Simulation summary

Q: What does optB88-vdW//rev-vdW-DF2 give for CpH adsorbed on Al-terminated RuAl(100) (remark: the same calculation in rev-vdW-DF2 missed its lab check)?
A: The adsorption energy E_ads (negative = bound) is -1.57 eV and the formation energy with CH4(g) and H2(g) as reference states is 4.40 eV.